DFT results

With PET-OMAD-S (machine-learned potential), we obtain for Mo₄ZnGeC₂ (space group P6̄m2) an E_f of -0.1 eV/atom.

In experiments on Ga0.5In0.5Sb (alloy, F-43m), the electron mass is 0.039 m_e (polycrystal, 1e+18 carriers per cm³, 300 K, n-type). With DFT (r2SCAN), we obtain for InGaSb2 (space group I-42d) (remark: doubtful: the gap is so narrow that the bands may be inverted) a conduction-band effective mass of 0.01 m₀.

Calculations on InGaTe₅ (space group Cmc2₁) with r²SCAN+D3(BJ) yield a volumetric mass density of 5.727 g/cm3, a nearest-neighbor distance averaged over all atoms of 2.720 Å, a lattice constant a of 4.241 Å, a length of lattice vector b of 16.46 Å, a unit cell dimension c of 13.66 Å and an average distance d_avg from In to the 4 nearest atoms of 2.814 Å.

Calculations on InGaAl2N4 (space group I-42m) (-1.2% biaxial strain in the (001) plane) with mBEEF yield a V/N of 12 Å^3/atom.

With hybrid DFT (HSE06), we obtain for SrSb₂SnO₆ (space group R3) (ε_[0001] = +3%, uniaxial) a calculated bandgap energy of 4.3 eV.

Calculations on AgAu2TeSe3Cl (space group Cm) with hybrid DFT (HSE06) yield a calculated bandgap energy of 1.7 eV.

With SevenNet-0 (machine-learned potential), we obtain for Ga4BAs4Sb (space group R3m) an elastic stiffness constant C44 of 18.52 GPa, a VRH Poisson's ratio of 0.330, an empirical Vickers hardness estimate of 3.405 GPa, a longitudinal sound speed in the polycrystalline material of 4.112 km/s, a speed of sound (shear waves, polycrystal) of 2.071 km/s and a Debye temperature from elastic constants of 245.1 K.

With hybrid DFT (HSE06), we obtain for W6PbGe2P3 (space group Cmm2) a V/N of 16 Å^3/atom.

Calculations on Na₂CdZnP₂ (space group P6̄m2) with hybrid DFT (HSE06) yield a calculated bandgap energy of 1.1 eV.

Calculations on CaZnAl (space group Imma) with DFT (r2SCAN) yield a volumetric mass density of 3.624 g/cm3, a nearest-neighbor distance averaged over all atoms of 2.929 Å, a lattice constant a of 5.559 Å, a length of lattice vector b of 5.594 Å, a unit cell dimension c of 7.804 Å and an average Ca-site bond length (16 nearest neighbors) of 3.294 Å.

Calculations on Y₂In₂GaN₅ (space group R3̄m) (-1.5% (101̄0) biaxial strain) with r²SCANh yield a calculated bandgap energy of 2.5 eV.

With r²SCAN+D3(BJ)+SOC, we obtain for Ta₃NbC₂Se₄ (space group Cm) (remark: doubtful: it includes the strain energy of another functional's geometry) a ΔE_mix vs. R3̄m Nb₂CSe₂ and R3̄m Ta₂CSe₂ of -2.552 meV per atom.

Calculations on In2Ga2Se3Te (space group Cm) (-1% biaxial strain in the (100) plane) with SevenNet-0+D3(BJ) (machine-learned potential) yield a V/N of 28 Å^3/atom.

With MACE-MPA-0 (machine-learned potential), we obtain for MgAg₂SiSSe₃ (space group Cm) (remark: without LO-TO splitting) a highest Γ-point phonon frequency of 435 cm^-1.

With LDA (VWN), we obtain for Ta₃C₂ (space group R3̄m) a density of states N(E) averaged over approximately EF ± 0.2 eV of 0.302 states/eV per atom.

With r²SCANh+SOC, we obtain for In₂Ga₂AlAs₅ (space group I4̄m2) a V/N of 25 Å^3/atom.

Calculations on VIrSi (space group F4̄3m) with DFT (r2SCAN) (remark: without LO-TO splitting) yield a highest Γ-point phonon frequency of 320 cm^-1.

Calculations on ordered Sc₀.₅In₀.₅N (space group R3m) with DFT (PBEsol) yield an E_f of -0.9 eV/atom.

Calculations on Zr2CO (space group R-3m) with r²SCAN+rVV10 yield a bulk resistivity × MFP, basal plane of 9.371 10⁻¹⁶ Ω m² and a (ρλ)_c of 29.30 10⁻¹⁶ Ω m².

With r²SCAN+rVV10, we obtain for B2 AuMg a calculated bandgap energy of 0.0 eV.

Calculations on shcherbinaite (vanadium pentoxide) with DFT (PBEsol) yield a wavenumber of the lowest-lying optical phonon at the Brillouin zone centre (negative if imaginary) of 63.07 cm^-1.

Calculations on tristrontium tungstate (space group C2/m) with PET-OMat-S (machine-learned potential) yield a Hill shear modulus of 37.14 GPa, a polycrystalline Young's modulus (Hill) of 99.47 GPa, a largest normal-mode wavenumber at the simulation cell's Brillouin-zone center of 765.9 cm^-1, a VRH Poisson's ratio of 0.339, a longitudinal sound speed in the polycrystalline material of 5.112 km/s and a speed of sound (shear waves, polycrystal) of 2.522 km/s.

Calculations on NbRh₂Zn (space group I4/mmm) with DFT (r2SCAN) yield a V/N of 15 Å^3/atom.

With DFT (PBEsol), we obtain for InZnAs₂ (space group P2/m) (remark: without LO-TO splitting) a highest Γ-point phonon frequency of 207 cm^-1.